First-principles data

Task: estimate the DFT-r2SCAN result for an O atom (bonded to 2 In and 1 Zn; 2.62 Å from the defect) at interstitial H (charge -1; as H on metal; nearest metals Zn at 1.7 Å, In at 1.9 Å, Zn at 2.2 Å, Zn at 3.3 Å and In at 3.5 Å) in amorphous 5:1:6 indium-gallium-zinc oxide (remark: such values missed their lab check; a learned potential made the glass; usually not the lowest form at this charge).
Answer: C_Q(¹⁷O) 4.25 MHz and η (EFG) 0.75

Task: estimate the r2SCAN ΔSCF on r2SCAN+rVV10 geometries result for a surface N atom (bonded to 2 Si, and to Si of the adsorbate; 0.3 Å below the adsorbate-free surface's top heavy atom) beside intact adsorbed SiHCl3 on pristine (0001) facet of β-phase Si3N4 (adsorption density 0.67 nm⁻²) (remark: its lab check passed, but had no case like this; the surface is metastable, as it has a lower form; at best metastable, as a reacted form is lower).
Answer: N 1s binding energy (referenced to the vacuum level of the adsorbate-free surface, calibrated to one measured line) 403.88 eV, N 1s core-level shift with respect to the substrate line 1.24 eV, N 1s core-level shift excluding final-state screening, relative to the same line of the substrate 1.16 eV and final-state component of the N 1s CLS (referenced to the substrate line) 0.08 eV

Task: estimate the TASK on r2SCAN geometries result for GaN (hexagonal, P63mc) with 2.78% Sc occupancy on the Ga site (1.2×10²¹ cm⁻³) (without spin-orbit coupling, periodic arrangement of neutral dopant atoms, undoped bulk r2SCAN cell dimensions) (remark: not checked against measurements).
Answer: no. of free carriers per dopant (host conduction or valence band) 0.00

Task: estimate the PBEsol ΔSCF on HSE06 geometries result for an O atom (bonded to 2 Si at 1.59 to 1.60 Å with an angle of 168°; 4.0 Å from the defect's centre; 2.9 Å into the amorphous SiO2 from the interface) at a Si dangling bond (backed by three Si, a model of the Pb1 centre) with added F (charge 0; at the interface) in a stack of nitrided Si(001)/SiO2 stack (remark: atoms' shifts narrowly missed their lab check; one small model of the interface).
Answer: O 1s BE shift vs. the same atom without the defect -0.06 eV, initial-state contribution to the O 1s core-level shift relative to the same atom without the defect -0.08 eV and core-hole screening contribution to the O 1s shift with respect to the same atom in the absence of the defect 0.02 eV

Task: estimate the DFT-HSE06 result for interstitial oxygen in low-density amorphous InGaZnO4 (5.53 g/cm³) (mean of the values at the individual sites) (remark: a learned potential made the glass; not checked against measurements; it may sooner change its charge at some sites; a lower hop is often missed).
Answer: lowest single-hop barrier (charge -2, the spare oxide ion moves on) 0.99 eV

Task: estimate the PBEsol ΔSCF on r2SCAN+rVV10 geometries result for a surface W atom (bonded to 10 W, and to 2 C and Ru of the adsorbate; level with the adsorbate-free surface's top heavy atom) beside intact adsorbed (2,4-dimethylpentadienyl)(ethylcyclopentadienyl)ruthenium on clean W(110) (adsorption density 0.88 nm⁻²) (remark: its lab check passed, but had no case like this; partly dissociated, with a bond stretched by over 18%).
Answer: W 4f7/2 core-level binding energy relative to E_F (calibrated against one experimental peak) 31.29 eV and W 4f7/2 core-level shift with respect to the substrate line -0.10 eV

Task: estimate the DFT-r2SCAN result for a complex of a S vacancy and a H interstitial in 2H-MoS2 (space group P6_3/mmc, #194) (2H polytype, at the measured lattice, charge -1, C3v symmetry, local vibrational mode: the highest of 2).
Answer: H→D isotope shift of the defect's harmonic vibrational frequency -324.6 cm-1 and harmonic H/D frequency ratio with the defect's H replaced by D 1.409

Task: estimate the r2SCAN+rVV10//rev-vdW-DF2 result for HCOO adsorbed on Ru(0001) precovered with 1.9 (MeCp) per nm² (1.59 nm² cell) (remark: the same calculation in rev-vdW-DF2 missed its lab check on clean surfaces).
Answer: formation energy w.r.t. H2O(g) + CH4(g) + H2(g) 0.47 eV

Task: estimate the DFT-PBEsol result for Ca-doped tetragonal (P42/nmc) Hf0.75Zr0.25O2 with Ca on 6.25% of cation sites and compensating vacancies on 3.12% of O sites (zero stress, one Hf23Zr7Ca2O62 special quasirandom structure (SQS)) (remark: not checked against measurements; the tetragonal cell is distorted, and is tetragonal only on average).
Answer: average ion-clamped dielectric constant ε_∞ 5.11

Q: What does ωB97M-V/SMD//B3LYP-D4 give for Si-Si bond breaking in SiHF-Si by H2O with H3PO4 assistance, edge site, ten-atom Si cage with H termination, (100)-face cluster model, aqueous (3 additional explicit H₂O, etchant at 1 mol L⁻¹, associative reaction path) (remark: this method missed its lab check)?
A: The product-complex free energy at 25 °C, referenced to the free reactants is -53.1 kJ mol⁻¹.

Task: estimate the RPBE//rev-vdW-DF2 result for the reaction Si3H8* → SiH3SiH2* + SiH3* on Ni/Si-terminated NiSi(111) precovered with 1.9 (Cp) per nm² (in-plane cell area 1.54 nm²).
Answer: activation barrier for the back reaction starting from separately adsorbed products 2.54 eV and apparent activation energy relative to the gas-phase reactant 1.41 eV

Q: What does HISS give for the oxygen vacancy near the interface between Al2O3 and As-terminated In0.5Ga0.5As(001) (1.8 Å into the amorphous Al2O3 from interface 1, the upper As-terminated (001) face of In0.5Ga0.5As against Al2O3, total charge 0, reaction: the O vacancy + H2 → 2 H on its cations) (remark: one path at one site in one model; an end point may not be fully relaxed; not checked against measurements)?
A: The activation energy of the reverse reaction is 1.93 eV.

Task: estimate the HISS result for a complex of a Ga vacancy and a H interstitial in GaAs (total magnetic moment 1 μB for q = -1 and 0 μB for q = -2) (remark: the carrier changes its orbital on the way; such barriers missed their lab check, and real ones can be far lower).
Answer: Marcus activation energy for electron capture by the defect in charge state -1 0.47 eV and Marcus barrier for hole capture in charge state -2 0.10 eV

Q: What does DFT (LDA) give for an anatase TiO2 supercell of 16 formula units with 1 Ti replaced by Sc and 1 Li added interstitially (lowest-energy arrangement found, stress-free, space group Pmm2, ideal anatase cell axes with a ≤ b, single domain at 0 K and fixed strain) (remark: the same calculation in r2SCAN+rVV10 missed its lab check; the cell is polar, so this may be a frozen ferroelectric's response)?
A: The average static dielectric constant is 51.1, the static ε_r (E ∥ a) is 64.7, the total (electronic + ionic) dielectric constant along b is 62.8 and the total (ionic + electronic) dielectric constant in the c direction is 25.9.

Task: estimate the DFT-PBEsol result for the band of the antisymmetric Si-C stretch of CH3 bonded to Si (mixed with the rock of CH3 bonded to Si; motion of the slab's own bonds; one mode per cell) on amorphous SiO2 with 4.1 Si-CH3 per nm² (in-plane cell area of 1.5 nm²) (remark: not checked against measurements; one small patch, and a learned potential made the glass; rough, from few k-points).
Answer: absolute IR intensity A per cell (E ∥ surface, both directions summed) 380 km/mol

Q: What does DFT-r2SCAN give for an In atom (bonded to 5 O at 2.03 to 2.37 Å) in amorphous 3:2:1 indium-gallium-zinc oxide (undefected host, quenched structure no. 3) (remark: such values missed their lab check, which had only other elements; a learned potential made the glass)?
A: The ¹¹⁵In NQCC (C_Q) is 180 MHz and the η (EFG) is 0.39.